Simulation summary

Compound & System & Method & Remark & ΔE_ads of the pre-reaction complex (negative when bound) [eV] \\
\hline
(101) face of α-cristobalite (SiO2) bearing 4.9 single silanols (≡Si–OH) per square nanometre & reaction La-O-H* + ZnEt2 → La-O-ZnEt* + C2H6 (next cycle's ligand exchange; following O-H* + LaCp3 → O-La(C5H5)2* + CpH and then O-La(C5H5)2* + H2O → O-La(C5H5)(OH)* + CpH and then O-La(C5H5)(OH)* + H2O → O-La(OH)2* + CpH; the grafted La is bonded to two O and two OH of the surface), calculated in a cell of 1.63 square nanometers & HSE06-D3(BJ)//r2SCAN+rVV10 & not checked against measurements; includes a rearrangement of the surface; other bonds change too; the starting surface has a lower form & -1.24 \\